Computed values

Crystal; Symmetry; Functional; Position of the reflectivity dip [nm]; dip reflectivity R_dip [%]
intermetallic YIrAl5; P4/mmm, No. 123; DFT-r2SCAN; 420; 44
Sc6VBi2; P-62m; DFT-r2SCAN; 480; 39
magnesium gallium oxide MgGa5O8; F-43m, No. 216; DFT-r2SCAN; 520; 2
rhodium palladium copper antimonide RhPdCuSb; F-43m, No. 216; DFT-r2SCAN; 440; 34
barium hafnium nitride BaHf2N3; Immm, No. 71; DFT-r2SCAN; 510; 17
PdI2Br; Pmmn, No. 59; r²SCAN+rVV10; 440; 36
cubic ReO3; Pm-3m; DFT-r2SCAN; 500; 0.0
intermetallic SrMgZnAl2; Imm2, No. 44; DFT-r2SCAN; 470; 53